Simulation summary

Compound  Symmetry  System  Theory  Average volume per atom [Å^3/atom]
Al3Ni2  Immm  +2% biaxial strain in the (100) plane  r2SCAN  13
MgZnTe2  R3m, rhombohedral  -0.75% (0001) biaxial strain  PET-OMat-S (machine-learned potential)  32